First-principles data

hydroxylated m-HfO2(-111) slab with 2.3 singly coordinated and 2.3 bridge-bonded OH groups per nm² of surface, surface Hf atom (bonded to 6 O, and to O of the adsorbate; 1.6 Å below the adsorbate-free surface's top heavy atom) beside the adsorbed product of the step O-H* + VOCl3 → O-VOCl2* + HCl, adsorption density 0.76 nm⁻² / HSE06 ΔSCF on r2SCAN+rVV10 geometries (remark: its lab check passed, but had no case like this; its calibration, in a metal, may not carry over; the product may have lower forms; less sure for a transition metal in a compound) / Hf 4f7/2 core ionization energy (relative to the vacuum level of the surface with no adsorbate, calibrated using one experimental peak) 21.43 eV